Simulation summary

Compound	Case	Theory	Remark	Result
amorphous InGaZnO4 of low density (5.53 g/cm³)	Zn atom (bonded to 4 O; 3.82 Å from the defect) at an O vacancy (charge +2; the missing O was bonded to 2 In and 1 Zn; nearest metals Zn at 2.8 Å, In at 2.9 Å, Zn at 3.2 Å, In at 3.3 Å and Ga at 3.6 Å)	LAK on r2SCAN geometries	such values missed their lab check; a learned potential made the glass	QCC C_Q for Zn-67 32.2 MHz
amorphous GaZnO_x (Ga/Zn = 1/2)	Zn atom (bonded to 4 O; 3.27 Å from the defect) at an O vacancy holding one H (charge +1; as H on metal; the missing O was bonded to 2 Ga and 1 Zn; nearest metals Ga at 1.7 Å, Zn at 2.9 Å, Ga at 3.0 Å, Zn at 3.4 Å and Zn at 3.4 Å)	r²SCAN	such values missed their lab check; a learned potential made the glass	QCC C_Q for Zn-67 17.3 MHz; quadrupolar asymmetry parameter η$_{Q}$ 0.70
amorphous InZnO_x (In/Zn = 1/1)	Zn atom (bonded to 4 O; 3.40 Å from the defect) at an O vacancy (charge +2; the missing O was bonded to 3 In and 2 Zn; nearest metals In at 2.0 Å, In at 2.4 Å, Zn at 2.5 Å, Zn at 2.7 Å and In at 2.7 Å)	LAK on r2SCAN geometries	such values missed their lab check; a learned potential made the glass	QCC C_Q for Zn-67 25.9 MHz
amorphous InZnO_x (In/Zn = 1/3)	Zn atom (bonded to 4 O at 1.89 to 2.03 Å), defect-free quenched configuration #2	r2SCAN with semicore states	such values missed their lab check; a learned potential made the glass	QCC C_Q for Zn-67 18.4 MHz
amorphous mixed oxide of indium, gallium and zinc in the atomic proportions 2:1:2	Zn atom (bonded to 4 O at 1.88 to 2.17 Å), defect-free quenched configuration #1	HSE06 on r2SCAN geometries	such values missed their lab check; a learned potential made the glass	QCC C_Q for Zn-67 -28.2 MHz
amorphous InZnO_x (In/Zn = 1/5)	Zn atom (bonded to 5 O at 1.93 to 2.34 Å), defect-free quenched configuration #2	LAK on r2SCAN geometries	such values missed their lab check; a learned potential made the glass	QCC C_Q for Zn-67 -21.0 MHz
amorphous mixed oxide of indium, gallium and zinc in the atomic proportions 1:1:4	Zn atom (with a share of the trapped electrons; neighbours O at 2.01, 2.02 and 2.04 Å; nearest metal Zn at 2.55 Å; 1.87 Å from the defect) at an O vacancy (charge 0; the missing O was bonded to 4 Zn; nearest metals Zn at 1.7 Å, Zn at 1.9 Å, Zn at 1.9 Å, Zn at 3.0 Å and In at 3.4 Å)	HSE06 on r2SCAN geometries	such values missed their lab check; a learned potential made the glass	QCC C_Q for Zn-67 -11.7 MHz; quadrupolar asymmetry parameter η$_{Q}$ 0.26
amorphous In-Ga-Zn oxide (In:Ga:Zn = 1:1:2)	Zn atom (bonded to 4 O; 3.16 Å from the defect) at an O vacancy (charge +2; the missing O was bonded to 2 In and 2 Zn; nearest metals Zn at 1.7 Å, In at 2.6 Å, Ga at 3.0 Å, Zn at 3.1 Å and Zn at 3.2 Å)	HSE06 on r2SCAN geometries	such values missed their lab check; a learned potential made the glass; includes a lasting rearrangement of the glass	QCC C_Q for Zn-67 -15.7 MHz
amorphous mixed oxide of indium, gallium and zinc in the atomic proportions 5:1:6	Zn atom (bonded to 4 O at 1.91 to 2.02 Å), defect-free quenched configuration #2	r²SCAN	such values missed their lab check; a learned potential made the glass	QCC C_Q for Zn-67 23.1 MHz; quadrupolar asymmetry parameter η$_{Q}$ 0.52
amorphous In-Ga-Zn oxide (In:Ga:Zn = 3:1:1)	Zn atom (bonded to 4 O; 3.83 Å from the defect) at interstitial H (charge +1; as a hydroxyl; nearest metals In at 2.6 Å, In at 2.6 Å, In at 3.0 Å, Ga at 3.2 Å and In at 3.8 Å)	r²SCAN	such values missed their lab check; a learned potential made the glass	QCC C_Q for Zn-67 32.4 MHz; quadrupolar asymmetry parameter η$_{Q}$ 0.42
amorphous GaZnO_x (Ga/Zn = 2/1)	Zn atom (bonded to 4 O and 1 H; to 5 O without the defect; 1.81 Å from the defect) at interstitial H (charge -1; as H on metal; nearest metals Zn at 1.7 Å, Zn at 1.8 Å, Zn at 1.9 Å, Ga at 3.1 Å and Ga at 3.5 Å)	HSE06 on r2SCAN geometries	such values missed their lab check; a learned potential made the glass; usually not the lowest form at this charge; includes a lasting rearrangement of the glass	QCC C_Q for Zn-67 -15.3 MHz
amorphous In-Ga-Zn oxide (In:Ga:Zn = 2:1:1)	Zn atom (bonded to 4 O; 3.98 Å from the defect) at an O vacancy (charge 0; the missing O was bonded to 2 Ga and 1 Zn; nearest metals Ga at 1.4 Å, Ga at 1.5 Å, Zn at 2.1 Å, Ga at 2.8 Å and Ga at 3.7 Å)	HSE06 on r2SCAN geometries	such values missed their lab check; a learned potential made the glass	QCC C_Q for Zn-67 29.5 MHz